double perovskite CaBa₂TeO₆, (110)-oriented surface
functional: r2SCAN
surface energy: 1.2 J/m²